{"compound": "Sc3InN4", "space_group": "No. 15", "method": "MACE-MPA-0 (machine-learned potential)", "ΔE vs. Fmmm order [meV/atom]": -6.440}